Pd₄PtAu₇ (space group P-3m1, No. 164)
functional: r2SCAN meta-GGA
plasma energy ħω_p: 6.08 eV
RMS Fermi velocity: 6.88 ×10⁵ m/s
figure of merit ρ0λ: 10.2 ×10⁻¹⁶ Ω m²
lowest plasma frequency ωp: 5.77 eV
largest intraband plasma frequency: 6.23 eV
ρ × λ (best axis): 8.81 ×10⁻¹⁶ Ω m²